Formula & Symmetry & Theory & Calculated bandgap energy [eV] \\
\hline
SnSrC & P4/nmm & optB88-vdW & 0.00 \\
PtPd5GeSi2 & Amm2 & hybrid DFT (HSE06) & 0.00 \\